Within MACE-MPA-0 (machine-learned potential), a neutral selenium monovacancy (next to 1 Cu, 2 Sc and 1 Zr) in ScCuZrSe4 (space group Imma) (28-atom supercell, referenced to the pure elements) is found to have a ΔEf of 2.5 eV.
A neutral niobium-on-manganese antisite defect in NbMnRu2 (space group P4/mmm) (32-atom supercell, referenced to the pure elements) was studied in PBEsol, where its ΔEf equals -0.3 eV.